K2FeCr2O8·2H2O in P-1; r2SCAN+U; valence-band separation E$_{v1}$ − E$_{v2}$ within the VBM spin channel 1.92 eV; depth of the opposite-spin valence-band top below the VBM 1.12 eV
Cu2MoS4 in P-42m; r2SCAN+rVV10; per-atom electron population of the occupied Cu(3d) states 9.6; DOS-weighted average of E − E$_{VBM}$ over occupied Cu 3d states -2.61 eV; per-atom electron population of the occupied Mo(4d) states 5.1; per-atom electron population of the occupied S(3p) states 4.5; DOS-weighted average of E − E$_{VBM}$ over occupied S 3p states -3.26 eV
ordered Ba$_{0.8}$Ca$_{0.2}$ZrO$_3$ in P4/m, tetragonal; hybrid DFT (HSE06); calculated VBM–CBM gap 4.72 eV
Na2AgYI6 in R3; r2SCAN+rVV10; average Bader charge of Na 0.86 e; average Bader charge of Ag 0.37 e; average Bader charge of Y 1.99 e; average Bader charge of I -0.68 e
CaAlGe in P$\bar{6}$m2, hexagonal; DFT (r2SCAN); minimum Al–Ge interatomic distance 2.44 Å; minimum Ca–Al interatomic distance 3.29 Å
AgH$_2$As$_3$O$_9$ in P$\bar{1}$, triclinic; DFT (r2SCAN); average Bader charge of Ag 0.79 e; average Bader charge of H 0.66 e; average Bader charge of As 2.86 e; average Bader charge of O -1.19 e
ordered Ta$_5$Te$_{0.5}$Se$_{1.5}$ in P4mm, tetragonal; r2SCAN+rVV10; average Bader charge of Ta 0.36 e; average Bader charge of Te -0.65 e; average Bader charge of Se -0.97 e
CaAl2Te4 in Cccm; r2SCAN+rVV10; energy above the convex hull 8 meV/atom; cohesive energy (E$_{coh}$) 3.73 eV/atom; density 4.56 g/cm3; formation energy E$_f$ calculated with spin–orbit coupling (SOC) -0.908 eV/atom
Cs$_3$Pm$_2$AcTe$_6$ in C2/m, monoclinic; r2SCAN+rVV10 shifted to the HSE06 gap; refractive index in the long-wavelength limit 2.42; high-frequency dielectric constant ε$_∞$ 5.84; real refractive index (589 nm) 2.69; birefringence in the long-wavelength limit 0.110; refractive-index anisotropy at 589 nm 0.201; photon energy at which the direct absorption coefficient reaches 1 μm⁻¹ 2.67 eV
Na$_3$Ce$_2$AgSe$_6$ in C2/m, monoclinic; r2SCAN+rVV10; energy separation ΔE to the next valence band 0.00 eV
Rb$_5$InI$_6$ in C2/m, monoclinic; r2SCAN + SOC; VB spin splitting 0.00 meV; valence-band spin-splitting strength α$_v$ 0.00 eV Å; CB spin splitting 0.00 meV; spin-splitting parameter α of the conduction band 0.00 eV Å
ScZrPt$_2$Sn$_2$ in R3m, rhombohedral; DFT (r2SCAN); volume 21.7 Å^3/atom
V$_2$Se$_3$ in C2/m, monoclinic; r2SCAN+rVV10 shifted to the HSE06 gap; refractive index (589 nm, 18° from c) 3.26; refractive index at 589 nm for light polarized at 50° to a 3.59; index of refraction at 589 nm along a principal axis tilted 42° from b 3.61
Ca$_2$MgRh$_4$Sb$_3$ in P$\bar{4}$m2, tetragonal; DFT (r2SCAN); interband ε$_2$ at 0.5 eV 61; interband ε$_2$ at 0.75 eV 38; interband ε$_2$ at 1 eV 34; interband ε$_2$ at 1.25 eV 24; interband ε$_2$ at 1.5 eV 19; interband ε$_2$ at 2 eV 16
CsOsRhP$_2$ in I$\bar{4}$m2, tetragonal; DFT (r2SCAN); real part of the dielectric function at 633 nm 11; imaginary part of the dielectric function at 633 nm 12
Ba$_3$Te$_2$F$_2$ in C2/m, monoclinic; hybrid DFT (HSE06); calculated VBM–CBM gap 2.61 eV
CaIrZnSn in Amm2; DFT (r2SCAN); formation energy from the elements -0.50 eV/atom
SrIrZn in Imma, orthorhombic; DFT (r2SCAN); CIELAB lightness L* 80; colour parameter a* -1; CIELAB b* 11; C* 11
Zr$_2$Fe$_2$GeSiC in Cm, monoclinic; DFT (r2SCAN); shear modulus G 94.2 GPa; elastic modulus 237 GPa; transverse contraction ratio 0.26; density 6.72 g/cm3; inverse volume compressibility 161 GPa; universal elastic anisotropy (A$_U$) 0.59
Au$_3$Bi$_5$Sb in P31m, trigonal; r2SCAN+rVV10; optical absorption per unit volume of a small spherical particle in water between 400 and 700 nm 7.7 μm²/μm³; optical absorption per unit volume of a small spherical particle in water between 700 and 1350 nm 1.6 μm²/μm³
KCaFeCl$_5$ in C2/c, monoclinic; r2SCAN+U+rVV10; magnetization M 0.00 μB per atom
C$_{18}$H$_{18}$SiSn in P$\bar{1}$, triclinic; hybrid DFT (HSE06); calculated E$_g$ (direct) 5.03 eV; calculated band gap with SOC 4.99 eV; calculated smallest same-k valence-to-conduction gap with SOC 5.02 eV
ordered HgSe$_{0.2}$S$_{0.8}$ in P3m1, trigonal; r2SCAN+rVV10; shear modulus G 12.8 GPa; elastic modulus 35.9 GPa; transverse contraction ratio 0.40; density 7.65 g/cm3; inverse volume compressibility 59.3 GPa; universal elastic anisotropy (A$_U$) 0.36
C12H14N2OS in P-1; r2SCAN+rVV10; average Bader charge of C 0.22 e; average Bader charge of H 0.08 e; average Bader charge of O -1.24 e; average Bader charge of N -1.33 e; average Bader charge of S 0.12 e
ordered BaPd$_3$In$_{0.5}$Ga$_{0.5}$ in R$\bar{3}$, rhombohedral; DFT (r2SCAN); bulk modulus B 73 GPa
La$_2$CuAl$_2$ in C2/m, monoclinic; DFT (r2SCAN); free-carrier plasma frequency 2.73 eV; square root of the mean-square Fermi velocity 3.02 ×10⁵ m/s; product of resistivity and mean free path 22.1 ×10⁻¹⁶ Ω m²; lowest free-carrier plasma energy 2.22 eV; largest principal plasma frequency 3.03 eV; ρ$_{0λ}$ along the best axis 18.6 ×10⁻¹⁶ Ω m²
K$_2$PbRh$_2$O$_6$ in C2/m, monoclinic; DFT (r2SCAN); formation energy from the elements -1.27 eV/atom
C$_8$H$_8$EuNO$_9$ in P$\bar{1}$, triclinic; r2SCAN+rVV10; m*$_{DOS}$ (electrons) 12 m0; effective density of states for electrons at T = 300 K 1e+21 cm⁻³; splitting between the lowest CB and the next like-spin CB 0.02 eV; opposite-spin CB edge relative to the overall CB minimum 2.88 eV; hole mass 20 m0; density-of-states mass m$_d$* for holes 7.8 m0
Nb2Ru5SiB2 in P4/mbm; DFT (r2SCAN); volume 12.5 Å^3/atom
MgPt$_3$Sn$_5$ in C2/c, monoclinic; DFT (r2SCAN); electric field gradient V$_{zz}$ at Mg -0.12 ×10²¹ V/m²; Mg-site field-gradient asymmetry parameter 0.88; Mg NQCC (absolute value) 0.583 MHz; maximum magnesium nuclear quadrupole resonance (NQR) frequency 0.157 MHz
Sc$_3$Ag$_4$Si$_4$ in Immm, orthorhombic; DFT (r2SCAN); ρλ figure of merit along the worst transport axis 66.4 ×10⁻¹⁶ Ω m²
HfTiSn in P-62m, 119Sn Mössbauer spectrum; DFT (r2SCAN); ⟨δ⟩ relative to CaSnO$_3$ or SnO$_2$ 1.65 mm/s